Crystal	Case	Theory	Remark	Projection of the CBM state onto W [%]	Exchange splitting of the conduction band minimum (minority minus majority spin) [eV]
SnO2 (P42/mnm) at a substitutional W doping level of 8.6×10²⁰/cm³ (3.12% of Sn positions)	periodic array of neutral dopants, at the undoped r2SCAN lattice, no spin-orbit coupling	LAK on r2SCAN geometries	not checked against measurements	1.1	-0.005